DFT results

The O_{C}–V_{C} pair in 4H-SiC (space group No. 186) (4H phase, S = 1/2 center at the C h site and C k site, net charge +1 e, local symmetry close to Cs) was studied in r2SCAN on HSE06 geometries, where its spin population summed over all C atoms equals 0.35 electrons, its spin population summed over all O atoms equals 0.00 electrons and its spin population summed over all Si atoms equals 0.65 electrons.